Simulation summary

HgZnSn2O6 (space group R3) (-1.2% biaxial strain in the (0001) plane) was studied in PET-OMAD-S (machine-learned potential), where its energy difference ΔE with respect to the unstrained lattice equals 3.472 meV per atom and its average in-plane normal stress (+ tensile, − compressive) equals -3.825 GPa. Zn3SSeTe (space group Cm) (under uniaxial strain of -2.4% in the [010] direction) was studied in revPBE+D3(BJ), where its energy difference ΔE with respect to the unstrained lattice equals 2.786 meV per atom and its uniaxial stress (tension positive) equals -1.627 GPa. RuPdSi4 (space group R-3m) (+1% isotropic strain within the (0001) plane) was studied in MACE-MPA-0 (machine-learned potential) (remark: doubtful: it relaxed to a cell whose proportions differ from the given one's by over 8%), where its energy difference ΔE with respect to the unstrained lattice equals 1.508 meV per atom and its average in-plane normal stress (+ tensile, − compressive) equals 1.648 GPa. Within DFT (LDA), K2PdCl4 (space group P4/mmm) (+1.5% isotropic strain within the (001) plane) is found to have an energy difference ΔE with respect to the unstrained lattice of 0.558 meV per atom and an average in-plane normal stress (+ tensile, − compressive) of 0.562 GPa. Within MACE-MPA-0+D3(BJ) (machine-learned potential), K6TaNbO16 (space group C2) (-1% isotropic strain within the (001) plane) is found to have an energy difference ΔE with respect to the unstrained lattice of 0.614 meV per atom and an average in-plane normal stress (+ tensile, − compressive) of -0.639 GPa. Within PET-OMat-S (machine-learned potential), HfZr2Ti2N5 (space group Immm) (+0.5% isotropic strain within the (001) plane) is found to have an energy difference ΔE with respect to the unstrained lattice of 0.787 meV per atom and an average in-plane normal stress (+ tensile, − compressive) of 2.257 GPa. Within CHGNet 0.3.0+D3(BJ) (machine-learned potential), Sn2GeSe6 (space group C2/m) ((001) plane strained biaxially by +2.4%, remaining dimensions unchanged) is found to have an energy difference ΔE with respect to the unstrained lattice of 5.673 meV per atom and an average in-plane normal stress (+ tensile, − compressive) of 1.387 GPa. ordered Sn0.5Ge0.5O2 (space group Cmmm) (uniaxial [001] strain of +3%, laterally clamped) was studied in PET-MAD-S 1.6 (machine-learned potential), where its energy difference ΔE with respect to the unstrained lattice equals 12.90 meV per atom and its uniaxial stress (tension positive) equals 12.44 GPa. inverse perovskite Sr3SnO (under uniaxial strain of -3% in the [110] direction) was studied in PBE+D2, where its energy difference ΔE with respect to the unstrained lattice equals 9.420 meV per atom and its uniaxial stress (tension positive) equals -4.024 GPa. Ag3In2Sn (space group P4/mmm) (under uniaxial strain of +1.5% in the [100] direction) was studied in MACE-MPA-0 (machine-learned potential), where its energy difference ΔE with respect to the unstrained lattice equals 0.318 meV per atom and its uniaxial stress (tension positive) equals 0.304 GPa. ScCu2GaO4 (space group P-3m1) (uniaxial [0001] strain of +1.6%, laterally clamped) was studied in PBE+U, where its energy difference ΔE with respect to the unstrained lattice equals 3.421 meV per atom and its uniaxial stress (tension positive) equals 5.930 GPa. Cu2HgSiSe4 (space group I-4) ((001) plane strained biaxially by -2.4%, remaining dimensions unchanged) was studied in MACE-MPA-0+D3(BJ) (machine-learned potential), where its energy difference ΔE with respect to the unstrained lattice equals 12.09 meV per atom and its average in-plane normal stress (+ tensile, − compressive) equals -3.797 GPa. Within PET-OMat-S (machine-learned potential), ordered Hf0.5Zr0.5N (space group P-6m2) ((0001) plane strained biaxially by +1.6%, remaining dimensions unchanged) is found to have an energy difference ΔE with respect to the unstrained lattice of 11.01 meV per atom and an average in-plane normal stress (+ tensile, − compressive) of 8.996 GPa. Within DFT (PBEsol), NaAuC2N2 (space group R-3) (+0.5% isotropic strain within the (0001) plane) is found to have an energy difference ΔE with respect to the unstrained lattice of 0.011 meV per atom and an average in-plane normal stress (+ tensile, − compressive) of 0.152 GPa. matlockite (PbFCl) (space group P4/nmm) (under uniaxial strain of -3% in the [001] direction) was studied in DFT (PBEsol), where its energy difference ΔE with respect to the unstrained lattice equals 2.357 meV per atom and its uniaxial stress (tension positive) equals -1.289 GPa. B20 CoSi (space group P213) (+0.5% isotropic strain within the (001) plane) was studied in DFT (LDA), where its energy difference ΔE with respect to the unstrained lattice equals 0.669 meV per atom and its average in-plane normal stress (+ tensile, − compressive) equals 2.191 GPa.